{"compound": "Na2ZnCrF7", "space_group": "Imma, no. 74", "method": "DFT (r2SCAN)", "maximum atom-resolved spin moment [Bohr magnetons]": 2.880}